With DFT-PBEsol, we obtain for AgIn2PS2 (I-4m2) (remark: without LO-TO splitting) an ω_max(Γ) of 323 1/cm. With hybrid DFT (HSE06), we obtain for hexagonal Fe3Sn (-1.2% (0001) biaxial strain) a theoretical band gap E_g of 0.00 eV. With DFT (r2SCAN), we obtain for IrNiGe4 (P4/mmm) a near-Fermi-level density of states (DOS, window half-width ≈ 0.4 eV) of 0.283 states/eV per atom and a highest Gamma-point phonon wavenumber of the calculated cell of 238.8 1/cm. Calculations on Cu2CdSnSeTe3 (Cm, monoclinic) with DFT-PBEsol yield a volume of 28.0 Å^3/atom. Calculations on CaPd5 (P6/mmm, hexagonal) with DFT-PBEsol yield a near-Fermi-level density of states (DOS, window half-width ≈ 0.2 eV) of 0.864 states/eV per atom, a Hill shear modulus of 60.72 GPa, an isotropic Young's modulus in the Voigt–Reuss–Hill (VRH) scheme of 158.8 GPa, a second-order elastic constant C11 of 205.8 GPa, a second-order elastic constant C12 of 94.41 GPa and a second-order elastic constant C13 of 94.58 GPa. Calculations on HfZrMn4 (F-43m, cubic) (-0.5% [110] uniaxial strain) with PET-OMat-S (machine-learned potential) yield a volume of 14.3 Å^3/atom. Calculations on nickel monoaluminide (NiAl) (Cmcm, orthorhombic) with AM05 yield a near-Fermi-level density of states (DOS, window half-width ≈ 0.2 eV) of 0.424 states/eV per atom and an avg. Fermi velocity v_F of 6.052 10⁵ m/s. Calculations on Cu2InScSe3S (P1) with DFT (r2SCAN) (remark: without LO-TO splitting) yield an ω_max(Γ) of 344 1/cm.